Computed values

The (10-10) surface of Sc6ZnTe2 (space group P-62m) (20.0 Å film) was studied in HISS, where its N(E) within ~0.2 eV of E_F equals 0.645 states/eV per atom.
Within r2SCAN, K1 S1 Sc1 Se1 (space group C2/m) is found to have an enthalpy of formation of -1.96 eV/atom.
Sn on the Si site in ordered Ge₀.₇₅Si₀.₂₅C (space group Pm) (1 in 4) was studied in SG4, where its N(E) within ~0.4 eV of E_F equals 0.247 states/eV per atom.
B on the Si site (site 2 of 2) in C2 Hf1 Si1 (space group P6₃mc) (1 in 12) was studied in r2SCAN, where its energy of substitution equals 3.55 eV.